{"compound": "PdO", "space_group": "P63mc, No. 186", "method": "DFT (PBE)", "remark": "doubtful: a missing or small moment may come from starting with too little spin, or none", "relative energy E_rel (reference: P42/mmc structure) [meV atom⁻¹]": 461.7}
{"compound": "rock-salt CuO", "method": "DFT (PBE)", "remark": "doubtful: it includes the strain energy of another functional's geometry", "relative energy E_rel (reference: P42/mmc structure) [meV atom⁻¹]": 180.9}